tetragonal V2Mn3Al (P4/mmm, no. 123) by PBEsol+SOC (remark: doubtful) → magnetic moment per atom 0.4 μB per atom
cubic TiPdGe (F-43m, no. 216), -0.75% biaxial strain parallel to (110) by PBEsol (remark: without LO-TO splitting) → highest phonon wavenumber at q = 0 (without LO–TO splitting) 257 1/cm